We ran r²SCAN+rVV10 on a sheet of Bi2InSbTe3Se3 [Cm] (2 layers) (remark: doubtful) and found that its electron affinity is 4.72 eV.

We ran DFT-PBEsol on a neutral Te self-interstitial (Te_i) in rhombohedral Cd6Se5Te [R3] (24-atom cell, from the pure elements) and found that its formation enthalpy is 1.95 eV.